First-principles data

r2SCAN on HSE06 geometries predicts that the Y-H pair (Y_Hf–Hᵢ) in ferroelectric orthorhombic HfO₂ (charge -1, spin 1/2, about C1 symmetry, nucleus: Hf with 7 O at 2.01 to 2.27 Å and 1 H at 2.18 Å, 2.18 Å from the atom with the most spin) (remark: this charge is never the stable one; the electron may be partly the host's own; the isotropic part lacks core polarization) has a ¹⁷⁷Hf isotropic hyperfine parameter a_iso of 19.1 MHz and a ¹⁷⁷Hf anisotropic hyperfine parameter b (A∥ = a + 2b) of 7.68 MHz.